{"formula": "bare α-Al2O3(0001)", "case": "ordered monolayer of the carboxylic acid C12H24O2 (R-COOH → RCOO* + H*, R = undecyl, H* on a surface anion), 2.56 molecules per nm², 1 per cell", "xc": "rev-vdW-DF2", "number of gauche torsions along the tails, Ng [per cell]": 0, "mean number of adsorbate–substrate bonds [per molecule]": 1, "distance from the adsorbed molecule's O to the surface Al it is bonded to [Å]": 1.80}
{"formula": "bare (-111) surface of the monoclinic polymorph of HfO2", "case": "ordered monolayer of the phosphonic acid C11H25O4P (R-PO(OH)2 → RPO3H* + H*, R = 11-hydroxyundecyl, H* on a surface anion), areal density 2.29 nm⁻², 1-molecule supercell", "xc": "rev-vdW-DF2", "remark": "protons moved, so the layer isn't quite the equation's product", "number of gauche torsions along the tails, Ng [per cell]": 0, "mean number of adsorbate–substrate bonds [per molecule]": 3, "mean d(O_mol–Hf_surf) [Å]": 2.17}
{"formula": "unmodified copper (100)", "case": "ordered monolayer of the carboxylic acid C11H5F17O2 (R-COOH → RCOO* + ½ H2, R = 1H,1H,2H,2H-perfluorodecyl), areal density 2.25 nm⁻², 1-molecule supercell", "xc": "rev-vdW-DF2", "number of gauche torsions along the tails, Ng [per cell]": 0, "mean number of adsorbate–substrate bonds [per molecule]": 3, "mean d(O_mol–Cu_surf) [Å]": 2.08}
{"formula": "unmodified ruthenium (0001)", "case": "ordered monolayer of the carboxylic acid C12H24O3 (R-COOH → RCOO* + ½ H2, R = 11-hydroxyundecyl), areal density 4.54 nm⁻², 2-molecule supercell", "xc": "rev-vdW-DF2", "number of gauche torsions along the tails, Ng [per cell]": 0, "mean number of adsorbate–substrate bonds [per molecule]": 2, "mean d(O_mol–Ru_surf) [Å]": 2.10}
{"formula": "unmodified cobalt (0001)", "case": "ordered monolayer of the amine C12H27N (R-NH2 → RNH2*, R = dodecyl), areal density 5.44 nm⁻², 2-molecule supercell", "xc": "rev-vdW-DF2", "number of gauche torsions along the tails, Ng [per cell]": 0, "mean number of adsorbate–substrate bonds [per molecule]": 1, "mean d(N_mol–Co_surf) [Å]": 2.16}
{"formula": "bare rutile TiO2(110)", "case": "ordered monolayer of the phosphonic acid C12H27O3P (R-PO(OH)2 → RPO3H* + H*, R = dodecyl, H* on a surface anion), areal density 2.61 nm⁻², 1-molecule supercell", "xc": "rev-vdW-DF2", "remark": "sensitive to the slab's thickness", "number of gauche torsions along the tails, Ng [per cell]": 0, "mean number of adsorbate–substrate bonds [per molecule]": 2, "mean d(O_mol–Ti_surf) [Å]": 2.04}
{"formula": "bare Mo(110)", "case": "ordered monolayer of the carboxylic acid C11H5F17O2 (R-COOH → RCOO* + ½ H2, R = 1H,1H,2H,2H-perfluorodecyl), 2.86 molecules per nm², 1 per cell", "xc": "rev-vdW-DF2", "remark": "a carboxylate has bent over, and binds through its carbon too", "number of gauche torsions along the tails, Ng [per cell]": 0, "mean number of adsorbate–substrate bonds [per molecule]": 6, "mean d(O_mol–Mo_surf) [Å]": 2.17, "mean d(C_mol–Mo_surf) [Å]": 2.46}
{"formula": "bare (-111) surface of the monoclinic polymorph of ZrO2", "case": "ordered monolayer of the amine C8H19N (R-NH2 → RNH2*, R = octyl), areal density 4.51 nm⁻², 2-molecule supercell", "xc": "rev-vdW-DF2", "number of gauche torsions along the tails, Ng [per cell]": 0, "mean number of adsorbate–substrate bonds [per molecule]": 1, "mean d(N_mol–Zr_surf) [Å]": 2.46}
{"formula": "bare Cu2O(111)", "case": "ordered monolayer of the carboxylic acid C19H38O2 (R-COOH → RCOO* + H*, R = octadecyl, H* on a surface anion), 3.23 molecules per nm², 1 per cell", "xc": "rev-vdW-DF2", "remark": "a non-stoichiometric surface may be more stable; protons moved, so the layer isn't quite the equation's product; includes a rearrangement of the surface", "number of gauche torsions along the tails, Ng [per cell]": 0, "mean number of adsorbate–substrate bonds [per molecule]": 1, "distance from the adsorbed molecule's O to the surface Cu it is bonded to [Å]": 1.87}
{"formula": "unmodified tantalum (110)", "case": "ordered monolayer of the thiol C4H10S (R-SH → RS* + ½ H2, R = butyl), areal density 4.35 nm⁻², 1-molecule supercell", "xc": "rev-vdW-DF2", "number of gauche torsions along the tails, Ng [per cell]": 0, "mean number of adsorbate–substrate bonds [per molecule]": 4, "mean d(S_mol–Ta_surf) [Å]": 2.59}
{"formula": "unmodified iridium (111)", "case": "ordered monolayer of the thiol C12H26S (R-SH → RS* + ½ H2, R = dodecyl), areal density 4.49 nm⁻², 2-molecule supercell", "xc": "rev-vdW-DF2", "number of gauche torsions along the tails, Ng [per cell]": 0, "mean number of adsorbate–substrate bonds [per molecule]": 2.5, "mean d(S_mol–Ir_surf) [Å]": 2.47}
{"formula": "α-quartz SiO2(0001) surface with a geminal silanol density of 9.7 nm⁻²", "case": "ordered monolayer of the aminosilane C15H35NSi (O-H* + R-SiMe2(NMe2) → O-SiMe2R* + HNMe2, R = undecyl), areal density 2.44 nm⁻², 2-molecule supercell", "xc": "rev-vdW-DF2", "number of gauche torsions along the tails, Ng [per cell]": 0, "mean number of adsorbate–substrate bonds [per molecule]": 1, "mean d(Si_mol–O_surf) [Å]": 1.71}
{"formula": "unmodified tungsten (110)", "case": "ordered monolayer of the thiol C8H18S (R-SH → RS* + ½ H2, R = octyl), areal density 4.04 nm⁻², 2-molecule supercell", "xc": "rev-vdW-DF2", "number of gauche torsions along the tails, Ng [per cell]": 0, "mean number of adsorbate–substrate bonds [per molecule]": 3.5, "mean d(S_mol–W_surf) [Å]": 2.59}
{"formula": "unmodified silver (111)", "case": "ordered monolayer of the thiol C6H5F9S (R-SH → RS* + ½ H2, R = 1H,1H,2H,2H-perfluorohexyl), areal density 2.32 nm⁻², 1-molecule supercell", "xc": "rev-vdW-DF2", "remark": "without the metal adatoms that real thiolates bind", "number of gauche torsions along the tails, Ng [per cell]": 0, "mean number of adsorbate–substrate bonds [per molecule]": 2, "mean d(S_mol–Ag_surf) [Å]": 2.53}
{"formula": "clean TiN(100)", "case": "ordered monolayer of the amine C12H27N (R-NH2 → RNH2*, R = dodecyl), areal density 4.48 nm⁻², 2-molecule supercell", "xc": "rev-vdW-DF2", "number of gauche torsions along the tails, Ng [per cell]": 0, "mean number of adsorbate–substrate bonds [per molecule]": 1, "mean d(N_mol–Ti_surf) [Å]": 2.36}
{"formula": "Si(111) with every atop Si site capped by one H atom", "case": "ordered monolayer of the alkyne C10H18 (Si-H* + R-C≡CH → Si-CH=CHR*, R = octyl), areal density 5.21 nm⁻², 2-molecule supercell", "xc": "rev-vdW-DF2", "number of gauche torsions along the tails, Ng [per cell]": 0, "mean number of adsorbate–substrate bonds [per molecule]": 1, "mean d(C_mol–Si_surf) [Å]": 1.89}